Calculated properties

cadmium germanium nitride, (010) slab, approximately 14 Å thick, indexed in the ordered unit cell, with Zn on the outermost Cd sites by r2SCAN -> ionization potential (IP) 6.34 eV
α-Sn [Fd-3m], (311) surface, 9.9 Å film, hydrogen-capped by HSE06 -> ionization potential (IP) 5.11 eV
SrCaSn [F-43m], (110) surface, 16.3 Å film by TASK -> ionization potential (IP) 3.04 eV
BeCN2(110) [I-42d], film thickness 8.1 Å by PBEsol -> ionization potential (IP) 6.60 eV
LiCaAs, (001) slab, ~8 Å thick by PBEsol+D3 -> ionization potential (IP) 2.70 eV
sodium tetraiodoaluminate(100) [I-4], film thickness 14.3 Å by HSE06 -> ionization potential (IP) 7.20 eV
MgSnBi2(110) [I-42d], film thickness 14.2 Å by HSEsol -> ionization potential (IP) 4.72 eV
BeCd3Te4(100) [I-42m], film thickness 9.4 Å by HSE06 -> ionization potential (IP) 5.86 eV
U2SbN2(11-20) [P-3m1], film thickness 3.8 Å by HSE06 -> ionization potential (IP) 4.04 eV
In4GaP5(100) [I-4m2], film thickness 6.1 Å by r2SCAN -> ionization potential (IP) 5.37 eV
HfPtS4 [C2/m], sheet, 2 layers by HSE06+D3(BJ) -> ionization potential (IP) 6.72 eV
Li2PtBr6 [P-31m], atomically thin sheet, 3L by HSE06+D3 -> ionization potential (IP) 7.84 eV
RbAlPH(11-20) [P6_3mc], film thickness 7.9 Å by HLE17 -> ionization potential (IP) 4.30 eV
RbLi2F3(100) [I4/mmm], film thickness 7.7 Å by HSE06 -> ionization potential (IP) 8.28 eV
CuAsO2, neutral V_O defect in a sheet, calculated in a cell of 32 atoms by HISS (remark: doubtful) -> ionization potential (IP) 5.36 eV
Sr2MgSb2 [Cmc21], (100) surface, 7.1 Å film by r2SCAN -> ionization potential (IP) 3.81 eV
RbBa2TaO5(100) [Immm], film thickness 8.1 Å by r2SCAN -> ionization potential (IP) 3.53 eV
Cs2CaCd2S4(010) [C2/m], film thickness 8.4 Å by MS1 -> ionization potential (IP) 4.33 eV
SnGe4Si(100) [I-4m2], 8.2 Å film with H-terminated surfaces by r2SCAN -> ionization potential (IP) 4.47 eV
YSbS3(010) [P2_1/m], film thickness 12.2 Å by HSE06 -> ionization potential (IP) 5.40 eV
CsBeCl3(110) [C2/m], film thickness 14.0 Å by PBEsol -> ionization potential (IP) 6.52 eV
MnTa2F12 [P-1], atomically thin sheet, 1L by rVV10 -> ionization potential (IP) 7.10 eV
KNaPH(11-20) [P3m1], film thickness 12.4 Å by TM -> ionization potential (IP) 2.68 eV
Cs3Rb2CuSb2(11-20) [R-3m], film thickness 12.5 Å by PBEsol -> ionization potential (IP) 2.24 eV
Ca6SeTe5 [C2/m], (010) surface, 19.8 Å film by PBEsol -> ionization potential (IP) 4.39 eV
Sn2BiSbSe5(010) [Cm], film thickness 5.8 Å by HSE06 -> ionization potential (IP) 4.99 eV
barium metaniobate(100) [Pbam], film thickness 9.1 Å by r²SCAN+D3(BJ)-ATM -> ionization potential (IP) 6.14 eV
BaIrP(001) [Cmce], film thickness 3.8 Å by HSE06 -> ionization potential (IP) 4.70 eV
InSiS3, neutral Si_In defect in a sheet, calculated in a cell of 30 atoms by LAK (remark: doubtful) -> ionization potential (IP) 4.99 eV
In2Ga4Te5Se [Cm], atomically thin sheet, 1L by r²SCAN+D3(BJ)+SOC (remark: doubtful) -> ionization potential (IP) 5.21 eV
Bi2InS4Cl(010) [C2/m], film thickness 7.8 Å by HSE06 -> ionization potential (IP) 6.86 eV
Y2O2BrI [P4mm], atomically thin sheet, 1L by MS0 (remark: doubtful) -> ionization potential (IP) 6.45 eV